Simulation summary

DFT-r2SCAN run on Pb2Sn2S3Se (R-3m), (10-10) surface, 3.6 Å film finished: CBM depth below vacuum = 4.0 eV
DFT-r2SCAN run on Ga5Al3N4P4 (Pm), neutral V_P defect (site 3 of 4), 32-atom cell finished: mean outward relaxation of the nearest neighbours around the defect = -0.154 Å, maximum atomic displacement in the host lattice = 0.272 Å
HISS run on CuBiO3 (001) surface (P21/c), 16.7 Å film finished: CBM depth below vacuum = 4.4 eV
DFT-PBEsol run on TiAg2Al (110) surface (P4/mmm), 4.2 Å film finished: surface energy = 1.4 J m⁻²
DFT-r2SCAN run on Rb4AuBr3 (Cmmm), neutral Au_Br defect (site 2 of 2), 32-atom cell finished: computed largest E_g near the Fermi energy = 3.625 eV, computed E_gap (HOMO-LUMO) = 3.625 eV
DFT-PBEsol run on Sn2Ge2SeTe3 (R3m), Li_Ge defect (next to 3 Se and 3 Te), 1 in 8 finished: lattice parameter along the a axis = 4.214 Å, lattice constant c = 42.27 Å, doped-site bond distance d_avg, averaged over the 6 nearest neighbours = 2.904 Å, atomic volume change ΔΩ/Ω_0 = -1.580 %
PET-MAD-S 1.6 (machine-learned potential) run on ordered Ag2Al0.25Ga0.75 (Cm) finished: polycrystalline transverse sound velocity = 1.243 km/s, Debye temperature from elastic wave velocities = 163.6 K
PBEsol+DMFT run on VMo3N4 (P-6m2) finished: largest paramagnetic-state d-shell local moment at long times = 0.065 Bohr magnetons, largest instantaneous d-electron local moment = 1.673 Bohr magnetons
LDA+SOC run on RhPt2CuNi4 (I4/mmm) finished: electronic density of states near the Fermi level (within about 0.4 eV) = 1.673 states/eV per atom, highest spin moment of any atom = 0.061 Bohr magnetons, maximum absolute site-resolved orbital moment m_orb = 0.007 Bohr magnetons
DFT-HSE06 run on ordered Cd0.25Hg0.75S (Pmn21) finished: computed largest E_g near the Fermi energy = 0.874 eV, computed E_gap (HOMO-LUMO) = 0.874 eV
DFT-r2SCAN run on Rb2SnTe5 (Fmmm), I_Te defect (6-fold site), 1 in 20 finished: computed largest E_g near the Fermi energy = 0.359 eV, computed E_gap (HOMO-LUMO) = 0.000 eV
DFT-PBEsol run on Ru3RhAl4 (P4/mmm), Cd_Al defect (next to 4 Rh and 4 Ru), 1 in 16 finished: substitutional energy = 2.8 eV